Compound	Space group	System	Theory	Remark	Result
Ru(0001) (clean surface)	-	reaction [C5H7O2]* + MoCl5 → Cl* + [C5H7O2]MoCl4* at a full inhibitor layer of acetylacetone (enol) (bound by Hacac → C5H7O2* + ½ H2; 2.5 per nm²), 1.57 nm² cell, gas at 10 Pa	transition-state theory on rev-vdW-DF2//r2SCAN+rVV10	not checked against measurements; from a constrained structure, not a true saddle; the top may be a constrained point on the way into the layer; with estimated vibrations	log10 of the reverse rate constant in s⁻¹ (400 °C) 4.4
Al(CH3)2Cl adsorbed on Al-terminated θ-CuAl2(001) precovered with 8.2 Cl per nm²	-	1.46 nm² cell	RPBE//rev-vdW-DF2	the same calculation in rev-vdW-DF2 missed its lab check on clean surfaces; the surface itself rearranges; it binds differently on the clean surface	change in adsorption energy from the clean surface (positive if weaker) 0.86 eV
transfer of one chlorine atom from ScCl₃* to the surface, leaving ScCl₂*, on Al/Sc-terminated Al₃Sc(111) at an initial coverage of 16.4 Al* per nm²	-	1.16 nm² cell	r2SCAN+rVV10//rev-vdW-DF2	the same calculation in rev-vdW-DF2 missed its lab check on clean surfaces' barriers; the surface itself rearranges; the barrier may be too high, as the path starts above the reactants' lowest state; the layer rearranges into a lower form than its reference	activation barrier from the adsorbed reactant 0.97 eV
amorphous indium-zinc oxide (1:1 In:Zn)	-	Zn atom (neighbours O at 1.88, 1.90, 1.94 and 2.22 Å; H at 1.85 Å; nearest metal Zn at 2.88 Å; 1.85 Å from the defect) at interstitial H (charge 0; as H on metal; nearest metals Zn at 1.8 Å, Zn at 1.8 Å, In at 3.6 Å, In at 3.6 Å and Zn at 3.6 Å)	LAK on r2SCAN geometries	a learned potential made the glass; this form is never the stable one in HSE06	net s spin on the atom (in its PAW sphere) -0.010 electrons; net p spin on the atom (in its PAW sphere) 0.000 electrons; net d spin on the atom (in its PAW sphere) 0.065 electrons
transition state of the gas-phase reaction Ru(EtCp)(dmpd) + Si(OH)4 → Ru(OSi(OH)3)(EtCp) + Hdmpd	-	singlet path; second reactant: a molecular model of a silanol, in a model with no Si-H; surface modeled: silica; Hdmpd: 2,4-dimethyl-1,3-pentadiene, dmpd: 2,4-dimethylpentadienyl	ωB97X-D3(BJ)	-	Ru-C distance (breaking bond) 2.12 Å; Ru-C Mayer bond order (breaking bond) 1.93; H-O distance (breaking bond) 1.22 Å; H-O Mayer bond order (breaking bond) 0.38; Ru-O distance (forming bond) 2.14 Å; Ru-O Mayer bond order (forming bond) 0.32
amorphous InGaZnO₄ with a low mass density of 5.53 g cm⁻³	-	In atom (bonded to 5 O; 3.66 Å from the defect) at interstitial H (charge -1; as a hydroxyl; nearest metals In at 2.6 Å, Ga at 2.6 Å, Ga at 3.1 Å, In at 3.3 Å and Ga at 3.4 Å)	r2SCAN meta-GGA	not checked against measurements; a learned potential made the glass; metals trap two of the electrons, and in HSE06 such forms are almost never as stable as charge +1; without the cell's charged background, about 0.2 eV higher per unit of positive charge; with the core hole its sign may differ	initial-state In 1s binding-energy shift (relative to its element's mean in the defect-free film) 0.22 eV; initial-state In 1s binding-energy shift (relative to the same atom without the defect) 0.17 eV
polar orthorhombic (Pca21) HfO2 with Sc on 6.25% of the cation sites and compensating vacancies on 1.56% of the O sites	-	(111) film at -2% biaxial strain, one quasi-random Hf30Sc2O63 cell, single domain, axis 1 the long one and 3 along the polarization as counted from fluorite	r2SCAN+rVV10	not checked against measurements	elastic constant C44 95 GPa; elastic constant C55 100 GPa; elastic constant C66 138 GPa
trigonal Pd₂Al₃	#164	paired Pd and Al vacancies	DFT (PBEsol)	the same calculation in r2SCAN missed its lab check on diffusion in compounds	effective formation energy (stoichiometric crystal at 300 °C) 2.84 eV
gas-phase reaction InCl(OiPr)2 → In(OiPr)2 + Cl	-	-	ωB97M(2)//PBE0-D3(BJ)	not checked against measurements	bond dissociation enthalpy at 298 K 375.8 kJ/mol
4H-SiC	-	vacancy-mediated B diffusion on the Si sublattice, path: the lowest for long-range travel within one plane, charge 0	HSE06 hybrid DFT	a rival form or path lies close; not checked against measurements	migration volume (positive if pressure raises the barrier) 14.4 Å³
amorphous In-Ga-Zn oxide (In:Ga:Zn = 1:2:1)	-	H atom (neighbours Ga at 1.64 Å (which has 3 O), Ga at 1.83 Å (4 O); nearest O at 2.60 and 2.64 Å) at an O vacancy holding one H (charge 0; as H on metal; the missing O was bonded to 1 In and 2 Ga; nearest metals Ga at 1.9 Å, Ga at 1.9 Å, Zn at 3.0 Å, Ga at 3.1 Å and Ga at 3.2 Å)	HSE06 on r2SCAN geometries	a learned potential made the glass; this form is never the stable one in HSE06	net s spin on the atom (in its PAW sphere) 0.002 electrons
surface-bound NH₂ on the mixed N/Ti-terminated (100) plane of TiN	-	1.07 nm² cell	RPBE//rev-vdW-DF2	not checked against measurements	mean formation energy per adsorbate (12.1 per nm², against NH3(g) and H2(g)) 0.32 eV
rhombohedral perovskite LaAlO₃	-	oxygen–aluminum divacancy (V_{O}–V_{Al}), in its lowest form at each charge	HSE06 hybrid DFT	rough, as the host's stress is far from linear; the supercell may bias an open shell's anisotropy; not checked against measurements	slope of the formation energy with tensile biaxial strain in the (001) plane (charge -2, Fermi level at the valence band top) -94 meV/%; slope of the formation energy with tensile strain under uniaxial stress along [100] (charge -2, Fermi level at the valence band top, minimum over orientations) -82 meV/%; slope of the formation energy with tensile strain under uniaxial stress along [100] (charge -2, Fermi level at the valence band top, maximum over orientations) 12 meV/%
W(110) (clean surface)	-	HfCl4 adsorbed on a full inhibitor layer of thiophene (bound by thiophene → C4H4S*; 2.7 per nm²), 1.48 nm² cell, gas at 10 Pa	transition-state theory on rev-vdW-DF2//r2SCAN+rVV10	not checked against measurements; with estimated vibrations	log10 of the equilibrium fractional coverage by the intact molecule, ignoring reactions (250 °C) -8.6
substitutional Se on the Pt site in freestanding 1T-PtSe₂ monolayer	-	-	dielectric-dependent range-separated hybrid r2SCAN	-	most stable charge with Fermi level in mid gap 0.00 e; highest stable charge 1 e; lowest stable charge 0.00 e
MeOH adsorbed on Si(111), with one CH3 on each top Si atom	-	coverage 0.87 per nm², intact	r2SCAN+rVV10	-	deformation energy of the surface 0.00 eV; deformation energy of the adsorbate 0.00 eV; interaction energy of the deformed adsorbate and surface -0.20 eV; nonlocal dispersion term of the adsorption energy -0.11 eV; zero-point energy change on adsorption 0.02 eV; highest harmonic wavenumber of the adsorbate 3809 cm-1
Tc + In system (two neutral atoms in free space)	-	lowest electronic state found, relative to the separate atoms	scalar-relativistic Hartree-Fock	not checked against measurements	interaction energy (0.8 Å apart) 594.7 eV; interaction energy (0.9 Å apart) 364.8 eV; interaction energy (1 Å apart) 234.4 eV; interaction energy (1.1 Å apart) 156.1 eV; interaction energy (1.2 Å apart) 105.9 eV; interaction energy (1.3 Å apart) 72.36 eV
CHC_ads → C2_ads + H_ads on silicon-terminated TiSi₂(111) with the C54 structure	-	-	rev-vdW-DF2	this method missed its lab check; the surface itself rearranges	activation barrier from the adsorbed reactant 1.26 eV
gaseous Ru(guan)2	-	guan: N,N'-diisopropyl-2-dimethylamidoguanidinato	r2SCAN-D4//PBE0-D3(BJ)	-	energy of the broken-symmetry singlet relative to the triplet 49.6 kJ/mol
gas-phase reaction [Y(SH)3]2 → 2 Y(SH)3	-	-	a collision-limit estimate on ωB97M(2)//PBE0-D3(BJ)	not checked against measurements	log10 of an upper bound on the high-pressure rate constant in s⁻¹ (200 °C) -10.7; log10 of an upper bound on the high-pressure rate constant in s⁻¹ (300 °C) -5.3; log10 of an upper bound on the high-pressure rate constant in s⁻¹ (400 °C) -1.6
t-phase Hf₀.₅Zr₀.₅O₂ (space group P42/nmc) with 6.25 cation% Ti	-	clamped to the polar phase's (111) plane at -1% biaxial strain, in its own lowest orientation, one quasi-random Hf15Zr15Ti2O64 cell	r2SCAN+rVV10	the tetragonal cell is distorted, and is tetragonal only on average	mean Bader charge of Ti 2.33 e; mean Bader charge of Hf 2.73 e; mean Bader charge of Zr 2.70 e; mean Bader charge of O -1.35 e
gas-phase reaction cyclo[C(CH2)CHCHCHCH] → cyclo[C(CH2)CHCCHCH] + H	-	-	r2SCAN-D4//PBE0-D3(BJ)	not checked against measurements	reaction enthalpy at 298 K 464.2 kJ/mol
α-cristobalite SiO₂(101) with 4.9 Q3 silanols per nm²	-	etch step (*NH)2(*O)SiF + H(g) → (*NH)(*O)SiHF + *NH• (H• breaking the Si-N back bond, from the Si side; NH in place of two of the site's O neighbours), 1.63 nm² cell	ωB97M-V//r2SCAN+rVV10 with a CCSD(T) cluster correction	this method missed its lab check on barriers; semilocal DFT tends to lower or remove radicals' barriers	activation barrier (from the adsorbed state) 1.34 eV; transition-state energy (relative to the separated reactants) 1.34 eV; overall barrier (largest rise from any state to a later one) 1.34 eV
Si-Ge scission by HO₂⁻(aq) (no O-O scission in the anion, SiGe modeled as the cluster SiH₂(GeH₃)-GeH₃)	-	3 further explicit waters, etchant at 1 mol/L, associative path	r2SCAN-D4/SMD//B3LYP-D4	this method missed its lab check; ωB97M-V's barriers for Ge and SiGe are far above those from measured etch rates	Gibbs energy barrier at 25 °C (largest rise from the reactants or any minimum reached first) 44.1 kJ/mol; log10 of the Eyring rate per bond in s⁻¹ (25 °C, 1 mol/L of etchant) 5.1